First-principles data

gaseous MoBr2(CO)3 (name: dibromotricarbonylmolybdenum) was studied in ωB97M-V//ωB97X-D3(BJ) (remark: a ground state's spin is unsure), where its weight of Mo-centered 4d orbitals in the vertical-ionization hole orbital equals 52 %, its weight of Br-centered 4p orbitals in the vertical-ionization hole orbital equals 28 %, its weight of O-centered 2p orbitals in the vertical-ionization hole orbital equals 11 %, its weight of C-centered 2p orbitals in the vertical-ionization hole orbital equals 6 % and its rms radius of the hole orbital for vertical ionization equals 2.0 Å.
Within ωB97M-V//PBE0-D3(BJ), the gas-phase reaction SiI3N(CH3)2 → SiI3NCH3 + CH3 (remark: not checked against measurements; a structure keeps a stray imaginary mode) is found to have a reaction enthalpy at 298 K of 359.8 kJ mol⁻¹.
monoclinic (P21/c) ZrO2 with Nd on 12.5% of the cation sites and compensating vacancies on 3.12% of the O sites (stress-free, one quasi-random Zr28Nd4O62 cell) was studied in r2SCAN+rVV10, where its Q_Bader(Nd), mean equals 2.20 e, its Q_Bader(Zr), mean equals 2.67 e and its Q_Bader(O), mean equals -1.35 e.
Within PBEsol ΔSCF on r2SCAN+rVV10 geometries, a surface O atom (bonded to Hf, and to Hf of the adsorbate; level with the adsorbate-free surface's top heavy atom) beside the adsorbed product of the step (O)2Hf(C5H5)(NMe2)* + H2O → (O)2Hf(C5H5)(OH)* + HNMe2 (earlier: HfCp(NMe2)3 binds at O-H and loses NMe2 as HNMe2, then the grafted group loses NMe2 as HNMe2 to another O-H) on hydroxylated monoclinic HfO2(-111), with 2.3 terminal OH and 2.3 bridging OH per nm² (coverage 0.76 per nm²) (remark: its lab check passed, but had no case like this; the product may have lower forms) is found to have an EB(O 1s) (adsorbate-free surface E_vac = 0, calibrated to one experimental line) of 534.62 eV and a ΔEB(O 1s) relative to the substrate line of -0.73 eV.
An H atom (neighbours Zn at 1.85 Å (which has 5 O), Zn at 1.86 Å (4 O); nearest O at 2.57 and 2.58 Å) with the most spin in its sphere at interstitial H (charge 0; as H on metal; nearest metals Zn at 1.9 Å, Zn at 1.9 Å, In at 2.8 Å, In at 3.0 Å and Ga at 3.2 Å) in amorphous 2:3:1 indium-gallium-zinc oxide was studied in LAK on r2SCAN geometries (remark: a learned potential made the glass; this form is never the stable one in HSE06), where its s contribution to the local spin moment in the PAW sphere equals 0.190 electrons.
Within DFT (r2SCAN), a Zn atom (bonded to 4 O; 3.12 Å from the defect) at an O vacancy (charge +2; the missing O was bonded to 1 In and 3 Zn; nearest metals Zn at 1.7 Å, In at 2.0 Å, Zn at 2.6 Å, Zn at 3.1 Å and Zn at 3.2 Å) in amorphous indium zinc oxide with an atomic In:Zn ratio of 1:3 (remark: such values missed their lab check; a learned potential made the glass) is found to have a ⁶⁷Zn C_Q of -17.6 MHz and an EFG asymmetry parameter η of 0.42.
Within B2GP-PLYP-D3(BJ)//ωB97X-D3(BJ), the dissociative (e,2e) reaction of gas-phase WCl3Br leading to neutral WCl2Br and the Cl⁺ ion (remark: not checked against measurements) is found to have a thermochemical threshold at 0 K of 16.83 eV.
F⁻-induced Si–N bond scission in SiF3-NH2 (a cluster representing silicon nitride) in water (explicit solvation by 3 further H2O, 1 mol dm⁻³ etchant, by an associative mechanism) was studied in ωB97M-V/SMD//B3LYP-D4 (remark: this method missed its lab check; no saddle was found, so a constrained structure stands in for it), where its electronic energy of the first transition state (Si-F bond formation) relative to the separated reactants equals -27.7 kJ mol⁻¹.
Pt on Mo's site at the top of the slip by 1/2[11-1] on (112) in Mo (Im-3m) was studied in PBEsol on r2SCAN geometries (remark: not checked against measurements), where its ΔE_seg (site adjacent to the fault plane, nearest position, negative = segregation favored) equals -1.081 eV.
Ag_Co in CoSi(100) (Co/Si-terminated, site depth 0.9 Å) (off-site relaxation of Ag) was studied in RPBE on rescaled rev-vdW-DF2 geometries (remark: the same calculation in rev-vdW-DF2 missed its lab check on pure metals; the clean slab may be magnetic), where its substitution energy of Ag for Co relative to solid Ag and ferromagnetic bulk Co equals 1.18 eV.
Within B3LYP-D4/C-PCM, the first intermediate in the aqueous oxidation of the Ge-Si bond of Ge(OSiH3)3-SiH3 (a cluster model of SiGe under its native oxide) by H2O2 (3 further explicit waters, etchant at 1 mol/L, multistep oxidation; at this point: with the bond whole) is found to have a Ge–Si_LG distance (LG: leaving group) of 2.435 Å.
A freestanding 0.39-nm-thick (100)-oriented thin film of Ir (Fm-3m, #225) (2-layer slab) was studied in DFT (r2SCAN) (remark: this method missed its lab check on elements' work functions; the relaxation wasn't fully converged; magnetic here, unlike the bulk, perhaps spuriously), where its WF equals 5.70 eV.
An Al atom (bonded to 6 O at 1.79 to 2.27 Å; 3.9 Å into the amorphous Al2O3 from the electrode's outer plane) in a stack of Pt(111)/a-Al2O3/Pt(111) was studied in r2SCAN ΔSCF (remark: atoms' shifts narrowly missed their lab check; one small model of the interface; the shift's zero is unsure by a few tenths of an eV; the frozen core made Al's shifts 12% off in test molecules), where its EB − ⟨EB⟩ for Al 2p (average taken in amorphous Al2O3, 3–5.5 Å from the metal) equals -0.01 eV.
Mg-substituted wurtzite ZnO (66.7% cation-site substitution) ((0001) growth plane, 0% biaxial strain, one quasi-random Mg32Zn16O48 simulation cell, free of domain walls) was studied in DFT (LDA) (remark: the same calculation in r2SCAN+rVV10 missed its lab check), where its d33,f along the film normal equals 10.23 pm/V.
The reaction Ru(dmbd)(CO)3 → Ru(dmbd)(CO)2* + CO (Ru(dmbd)(CO)3 = tricarbonyl(2,3-dimethylbutadiene)ruthenium) at a full inhibitor layer of butanal (bound by butanal → C4H8O*; 0.9 per nm²) on amorphous Si3N4 film surface with NH2 and NH site densities of 4.3 and 4.3 nm⁻², respectively (supercell area of 1.16 nm²) was studied in rev-vdW-DF2//r2SCAN+rVV10 (remark: not checked against measurements; from a constrained structure, not a true saddle; its edge-sharing tetrahedra may be unusually reactive; one patch of a glass that a learned potential made; the constraint may raise the top; the slab has a lower form; the true top may be higher), where its TS energy relative to separated reactants equals 1.31 eV, its energy barrier with respect to the adsorbed state equals 2.00 eV and its transition-state energy difference between the inhibited and uninhibited surfaces (inhibited − uninhibited, each at its best site) equals 0.27 eV.
An In atom (bonded to 5 O; 2.70 Å from the defect) at interstitial H (charge +1; as a hydroxyl; nearest metals Zn at 2.5 Å, In at 2.6 Å, In at 2.7 Å, In at 2.9 Å and In at 3.2 Å) in amorphous 2:1:1 indium-gallium-zinc oxide was studied in DFT (r2SCAN) (remark: not checked against measurements; a learned potential made the glass; without the cell's charged background, about 0.2 eV higher per unit of positive charge; with the core hole its sign may differ), where its initial-state In 1s core-level binding energy shift relative to the In average in the defect-free film equals 0.41 eV and its initial-state contribution to the In 1s binding energy shift, referenced to the same atom with no defect present equals 0.28 eV.